## TbNi2B2C (space group I4/mmm, #139), (100) slab, 3.5 Å slab
DFT-HSE06 results
computed bandgap: 0.0 eV